Computed values

crystal	case	theory	remark	result
CH2NCH* dissociation to CH2NC* and H* on the Mo/N termination of β-Mo2N(001)	-	optB88-vdW//rev-vdW-DF2	the same calculation in rev-vdW-DF2 missed its lab check; the program warned about an electronic state	reaction barrier measured from the adsorbed reactant 0.63 eV
Ti(CH3)Cl3* ⟶ Ti(CH2)Cl3* + H* at the Al-terminated (110) facet of γ-phase TiAl	-	optB88-vdW//rev-vdW-DF2	the same calculation in rev-vdW-DF2 missed its lab check	reaction barrier measured from the adsorbed reactant 1.42 eV; transition-state energy referenced to the vapour-phase reactant -0.97 eV
H-transfer step from adsorbed CH2C(O)CHC(C)O to the Mo(321) surface, CH2C(O)CHC(C)O* → CH2C(O)CC(C)O* + H*	-	optB88-vdW//rev-vdW-DF2	the same calculation in rev-vdW-DF2 missed its lab check	reaction barrier measured from the adsorbed reactant 1.28 eV
SiClI_ads → SiCl_ads + I_ads on silicon-terminated TiSi2(111) with the C54 structure	-	r2SCAN+rVV10//rev-vdW-DF2	the same calculation in rev-vdW-DF2 missed its lab check	reaction barrier measured from the adsorbed reactant 0.56 eV
reaction Ru(cymene)(tmm)* → Ru(tmm)* + cymene* on Ru(0001)	cymene: p-cymene, tmm: trimethylenemethane	rev-vdW-DF2	this method missed its lab check; DFT didn't follow the whole path; the saddle is mainly another motion than the bond's breaking	reaction barrier measured from the adsorbed reactant 0.88 eV; transition-state energy referenced to the vapour-phase reactant -0.92 eV
decomposition of adsorbed SiClI to adsorbed SiCl and adsorbed I on the silicon-terminated (10-11) face of hexagonal MoSi2	-	r2SCAN+rVV10//rev-vdW-DF2	the same calculation in rev-vdW-DF2 missed its lab check; the surface itself rearranges; the saddle has no imaginary mode on a rigid slab; the barrier may be too low, as DFT didn't follow the whole path	reaction barrier measured from the adsorbed reactant 0.29 eV
NH* → H* + N* on NH-precovered Ir(111) (7.8 NH/nm²)	slab cell with a surface area of 1.03 nm²	RPBE//rev-vdW-DF2	-	reaction barrier measured from the adsorbed reactant 0.97 eV; reverse activation barrier from the separately adsorbed products 0.99 eV; ETS(covered) − ETS(clean), both relative to the gas phase 1.17 eV
the reaction CHCHCHCHC* → CHCHCHC* + CH* on Rh(111)	-	rev-vdW-DF2	this method missed its lab check	reaction barrier measured from the adsorbed reactant 1.15 eV
the reaction Al(iPr-amd)* → Al* + iPr-amd* on Al/Ni-terminated NiAl(110)	iPr-amd: N,N'-diisopropylacetamidinate	r2SCAN+rVV10//rev-vdW-DF2	the same calculation in rev-vdW-DF2 missed its lab check	reaction barrier measured from the adsorbed reactant 2.40 eV
the reaction CpH* → (Cp)* + H* on Al-terminated RuAl(100)	-	rev-vdW-DF2	this method missed its lab check	reaction barrier measured from the adsorbed reactant 0.82 eV; transition-state energy referenced to the vapour-phase reactant -0.70 eV
reaction Al(iPr-amd)Cl* → AlCl* + iPr-amd* on Al/Co-terminated CoAl(110)	iPr-amd: N,N'-diisopropylacetamidinate	optB88-vdW//rev-vdW-DF2	the same calculation in rev-vdW-DF2 missed its lab check; the program warned about an electronic state	reaction barrier measured from the adsorbed reactant 0.82 eV
surface reaction Ta(CH3CH(CH2)CH3)Br4(ads) → Ta(CH3C(CH2)CH3)Br4(ads) + H(ads) on Al-terminated Al3Ta(110)	-	RPBE//rev-vdW-DF2	the barrier may be too low, as DFT didn't follow the whole path	reaction barrier measured from the adsorbed reactant 1.96 eV
decomposition SiClCH3* → SiCH3* + Cl* over Si-terminated IrSi(011), indexed with b < a < c	-	r2SCAN+rVV10//rev-vdW-DF2	the same calculation in rev-vdW-DF2 missed its lab check	reaction barrier measured from the adsorbed reactant 0.28 eV
TaNCl2* → TaCl2* + N* on ε-TaN(10-11) (N-terminated)	-	rev-vdW-DF2	this method missed its lab check; the saddle has no imaginary mode on a rigid slab	reaction barrier measured from the adsorbed reactant 1.59 eV
loss of one H atom from adsorbed CH2CH to the Al/Ir-terminated IrAl(110) surface, leaving C2H2* and H*	-	optB88-vdW//rev-vdW-DF2	the same calculation in rev-vdW-DF2 missed its lab check	reaction barrier measured from the adsorbed reactant 0.55 eV
O-transfer step from adsorbed CO2 to the Co(0001) surface, CO2* → CO* + O*	-	r2SCAN+rVV10//rev-vdW-DF2	the same calculation in rev-vdW-DF2 missed its lab check	reaction barrier measured from the adsorbed reactant 0.09 eV; transition-state energy referenced to the vapour-phase reactant -0.14 eV